Computed values

| formula | system | method | remark | energy of the initial state relative to the neutral dangling bond alone and H2 in the gas [eV] | energy of the transition state relative to the neutral dangling bond alone and H2 in the gas [eV] | energy of the final state relative to the neutral dangling bond alone and H2 in the gas [eV] |
|---|---|---|---|---|---|---|
| HfO2/SiO2 on Si(110) | Si dangling bond (backed by three Si, a centre of the Pb family) near the interface, 0.6 Å into the Si from interface 4, the lower (110) face of Si against SiO2, total charge 0, reaction: Si• + H2 → Si-H + H | HSE06 hybrid DFT | one path at one site in one model; the released atom ends up bonded, not free; this method missed its lab check | 0.07 | 1.02 | 0.08 |